Computed values

MVS gives SrAu₂SnSe₂S₂ (space group C2, no. 5) an effective mass of electrons of 0.40 m₀.

DFT-LDA predicts that a 2D sheet of PtSSe (space group P3̄m1, no. 164) (1L nanosheet) (remark: doubtful) has a conduction band minimum below the vacuum level of 5.1 eV.

TPSS predicts that the Hf_Ta (q = 0) defect in ordered Hf₀.₅Zr₀.₅Ta₂ (space group F4̄3m, no. 216) (24-site supercell) has a DOS within ~0.4 eV of EF of 1.808 states/eV per atom.

PBEsol+SOC predicts that the V_O (q = 0) defect in BaFeTeO₆ (space group P312, no. 149) (27-site supercell) (remark: doubtful: the moment doesn't fit the electron count, so bands are partly filled on this k-mesh) has a net μ_spin per cell of 3.766 μB, a maximum local spin moment of 2.810 μB and a maximum absolute local orbital moment of 0.147 μB.

PBEsol+DMFT gives the Zr-Pt-Pd-Al compound Zr₃PtPd₂Al₃ (space group P6̄2m, no. 189) a max. long-lived d moment (PM state) of 0.012 μB, a maximum short-time (τ = 0) d-shell moment of 0.820 μB and a mass enhancement m*/m of 1.004.

PET-OMat-S (machine-learned potential) predicts that K₂CdGeSeS₃ (space group Cm, no. 8) has a shear modulus (VRH average) of 10.76 GPa, a Hill-averaged Young's modulus of 27.72 GPa, a highest Γ-point phonon frequency of the simulation cell of 351.5 cm⁻¹, a ΔH_mix relative to K₂CdGeSe₄ (I4̄2m) and K₂CdGeS₄ (I4̄2m) of 3.212 meV per atom, a VRH Poisson's ratio of 0.288 and an aggregate compressional wave velocity VP of 3.254 km/s.

DFT (PBEsol) predicts that the Sc-Au-In compound Sc₄Au₃In (space group C2/m, no. 12) has a DOS within ~0.4 eV of EF of 0.864 states/eV per atom.

optPBE-vdW predicts that Ag5CuAl4 (space group Pm) has a DOS within ~0.4 eV of EF of 0.265 states/eV per atom.

r2SCAN+D3(BJ) gives the Se_S defect (site 1 of 4) in WMo₂SnS₈ (tungsten molybdenum tin sulfide) (space group P6̄m2, no. 187) (1 out of 24) a lattice constant a of 3.277 Å, a lattice parameter c of 24.64 Å, a mean dopant-site bond length (CN = 3) of 2.547 Å and an atomic volume change ΔΩ/Ω0 of 0.628 %.

DFT (r2SCAN) predicts that the (100) face of TiSnSb (titanium tin antimonide) (space group Fddd, no. 70) (t_film = 8.2 Å) has a DOS within ~0.2 eV of EF of 0.738 states/eV per atom.

sX-LDA gives the (100) face of FrAuSe (francium gold selenide) (space group Cmcm, no. 63) (t_film = 3.6 Å) a VBM depth below vacuum of 4.4 eV.

DFT (PBEsol) gives the V_Sn (q = 0) defect (next to 6 S) in a sheet of ordered SnTe₀.₂₅S₁.₇₅ (36-site supercell) (remark: doubtful) a conduction band minimum below the vacuum level of 5.5 eV.

AK13 gives the N_O defect (site 1 of 4) in K₂PbO₂ (potassium lead oxide) (space group P1̄, no. 2) (1 out of 16) a net μ_spin per cell of 1 μB and a maximum local spin moment of 0.607 μB.

LDA (VWN) predicts that the (101̄1) face of V-W compound V₄W (space group R3̄m, no. 166) (t_film = 10.6 Å) has a DOS within ~0.2 eV of EF of 1.312 states/eV per atom.

BLYP gives the V_Se (q = 0) defect (6-fold site) in a sheet of In₃Se₄ (indium selenide) (28-site supercell) a DOS within ~0.4 eV of EF of 0.181 states/eV per atom.

DFT (PBEsol) gives a neutral B interstitial in Mn3Fe3Ge2 (space group P-6m2) (24-atom cell) a DOS within ~0.4 eV of EF of 1.024 states/eV per atom, a spin polarisation near the Fermi level of -2.44 %, a net μ_spin per cell of 27.19 μB and a maximum local spin moment of 1.729 μB.

DFT (r2SCAN) gives the Asᵢ (q = 0) defect in B3 AlAs (32-site supercell) a net μ_spin per cell of 0.926 μB and a maximum local spin moment of 0.147 μB.

hybrid DFT (HSE06) predicts that the V-Mo-Mn compound V₅MoMn₄ (space group P4/mmm, no. 123) has a calculated bandgap energy of 0.0 eV.

DFT (PBEsol) predicts that the Al_Ga defect in Sc-Ru-Ni-Ga compound Sc₄Ru₂NiGa (space group R3̄m, no. 166) (1 out of 4) has a DOS within ~0.4 eV of EF of 0.544 states/eV per atom.

BEEF-vdW gives the W-Fe-Al compound WFe₅Al₄ (space group P4/mmm, no. 123) (remark: doubtful: it includes the strain energy of another functional's geometry) a formation energy from the elements of -0.3 eV/atom.

OFR2 gives the Si_Mn (q = 0) defect (site 2 of 4) in Mn₁₃Si₃ (manganese silicide) (space group Pm3̄m, no. 221) (32-site supercell) (remark: doubtful) a DOS within ~0.4 eV of EF of 0.831 states/eV per atom, a spin polarisation near the Fermi level of 74.88 %, a net μ_spin per cell of 11 μB and a maximum local spin moment of 2.402 μB.

DFT-LDA predicts that the Ir-Co compound Ir₃Co (space group I4/mmm, no. 139) has a DOS within ~0.2 eV of EF of 1.294 states/eV per atom, an average band velocity magnitude at EF of 3.992 10⁵ m/s, a spin polarisation near the Fermi level of 2.81 % and a maximum local spin moment of 0.879 μB.

AM05 gives the Cl_O defect (next to 1 Ge) in melilite-type Ba₂MgGe₂O₇ (1 out of 14) a net μ_spin per cell of 0.972 μB and a maximum local spin moment of 0.259 μB.

DFT (PBEsol) predicts that the (010) face of Hf-Co-Ga compound Hf₂Co₄Ga₃ (space group C2/m, no. 12) (t_film = 8.6 Å) has a DOS within ~0.2 eV of EF of 0.626 states/eV per atom and a maximum local spin moment of 0.000 μB.